DFT results

The removal of one surface atom as SiF(g) on Si(111), with one H on each top Si atom, after replacing 7.8 H per nm² by F (1.15 nm² cell) was studied in RPBE//r2SCAN+rVV10 (remark: not checked against measurements; an upper bound), where its removal energy at the easiest site found, with any ligands taken from the surface equals 4.97 eV.
Within r2SCAN+rVV10, the removal of one surface atom as H2O(g) on siloxane-bridged α-quartz SiO2(0001) with 1.4 HBr/nm² adsorbed on the bare surface (surface unit cell of 1.44 nm²) (remark: not checked against measurements; a rebuilt layer, which a real surface needn't reach; an upper bound) is found to have a removal energy at the easiest site found, with any ligands taken from the surface of 5.19 eV.
Within HSE06//r2SCAN+rVV10, the removal of one surface atom as MgCl2(g) on HCl-adsorbed MgO(100) (surface density 8.5 HCl nm⁻², no preadsorbed species) (surface unit cell of 1.41 nm²) (remark: not checked against measurements; a rebuilt layer, which a real surface needn't reach; an upper bound) is found to have a removal energy at the easiest site found, with any ligands taken from the surface of 3.23 eV.
The removal of one surface atom as Cu(g) on Cl-covered Cu(110) at a coverage of 16.7 Cl atoms/nm², starting from the clean surface (surface unit cell of 0.72 nm²) was studied in rev-vdW-DF2//r2SCAN+rVV10 (remark: not checked against measurements; a rebuilt layer, which a real surface needn't reach; an upper bound), where its removal energy at the easiest site found, with any ligands taken from the surface equals 3.54 eV.
The removal of one surface atom as AlI(g) on initially bare Al(110), after adsorbing 4.4 I per nm² (0.90 nm² cell) was studied in RPBE//r2SCAN+rVV10 (remark: not checked against measurements; an upper bound), where its removal energy at the easiest site found, with any ligands taken from the surface equals 1.81 eV.
The removal of one surface atom as GaBr3(g) on HBr-adsorbed a-InGaZnO4 (12.0 HBr/nm², initially bare surface) (surface unit cell of 1.16 nm²) was studied in r2SCAN+rVV10 (remark: not checked against measurements; a rebuilt layer, which a real surface needn't reach; an upper bound; one patch of a glass that a learned potential made), where its removal energy at the easiest site found, with any ligands taken from the surface equals 2.60 eV.
Within RPBE//r2SCAN+rVV10, the removal of one surface atom as ZnF2(g) on initially pristine wurtzite-phase ZnO (10-10) after 1 O → 2 F exchange at 3.0 O per nm² (surface unit cell of 1.34 nm²) (remark: not checked against measurements; an upper bound) is found to have a removal energy at the easiest site found, with any ligands taken from the surface of 2.51 eV.
The removal of one surface atom as InCl3(g) on (111)-oriented bixbyite-phase In2O3 with HCl adsorbed on its previously bare surface at an areal density of 3.4 nm⁻² (surface unit cell of 1.78 nm²) was studied in r2SCAN+rVV10 (remark: not checked against measurements; an upper bound), where its removal energy at the easiest site found, with any ligands taken from the surface equals 4.12 eV.